First-principles data

Formula	System	Functional	Result
gas-phase abstraction Ir(EtCp)(CO)2 + O → Ir(cyclo[C(CH2CH2)CHCHCHCH])(CO)2 + OH	-	ωB97X-D3(BJ)	internuclear separation of the reacting C–H bond in the first reactant 1.10 Å; first-reactant Mayer bond order for the C–H bond that undergoes reaction 0.97; Hirshfeld atomic charge on iridium in reactant 1 0.04 e; Hirshfeld charge q(C) at the first reactant's reaction site -0.12 e
reactant complex (RC) for Sc(N(CH3)2)3 + H → Sc(CH3NCH2)(N(CH3)2)2 + H2, a gas-phase abstraction	spin multiplicity 2	ωB97X-D3(BJ)	d(C–H) for the bond broken by the reaction 1.11 Å; MBO of the C–H bond that breaks in the reaction 0.94; hydrogen–hydrogen distance for the bond formed by the reaction 2.69 Å; bond order (Mayer) of the H-H bond created by the reaction 0.00
post-reactive complex in the gas-phase abstraction reaction of O atoms with In(CH3)3 to give In(CH2)(CH3)2 and OH	spin triplet	ωB97X-D3(BJ)	d(C–H) for the bond broken by the reaction 3.39 Å; MBO of the C–H bond that breaks in the reaction 0.00; O-H internuclear distance for the bond formed in going from reactants to products 0.96 Å; Mayer bond index of the O-H bond that the reaction creates 0.96
the reactant complex of the gas-phase abstraction Ru(cod)(CO)3 + O → Ru(cyclo[CH2CH2CHCHCH2CHCHCH])(CO)3 + OH	triplet; cod: 1,5-cyclooctadiene	ωB97X-D3(BJ)	d(C–H) for the bond broken by the reaction 1.10 Å; MBO of the C–H bond that breaks in the reaction 0.92; O-H internuclear distance for the bond formed in going from reactants to products 2.23 Å; Mayer bond index of the O-H bond that the reaction creates 0.00
reactant complex (RC) for the abstraction Ta(CH3O)5(g) + NH2(g) → Ta(CH3O)4(HCHO)(g) + NH3(g)	spin multiplicity 2	ωB97X-D3(BJ)	d(C–H) for the bond broken by the reaction 1.11 Å; MBO of the C–H bond that breaks in the reaction 0.97; N-H internuclear distance for the bond formed in going from reactants to products 3.10 Å; Mayer bond index of the N-H bond that the reaction creates 0.00
abstraction B(CH3)3(g) + F(g) → B(CH2)(CH3)2(g) + HF(g)	-	ωB97X-D3(BJ)	internuclear separation of the reacting C–H bond in the first reactant 1.11 Å; first-reactant Mayer bond order for the C–H bond that undergoes reaction 0.91; Hirshfeld charge q(C) at the first reactant's reaction site -0.22 e
transition state of the gas-phase abstraction Sc(Me-amd)Cp2 + H → Sc(CH3NC(CH2)NCH3)Cp2 + H2	doublet path; Me-amd: N,N'-dimethylacetamidinate	ωB97X-D3(BJ)	length of the breaking C–H bond 1.34 Å; C–H Mayer BO (bond being broken) 0.49; H–H distance of the bond being formed 0.95 Å; Mayer bond index of the incipient H–H bond 0.50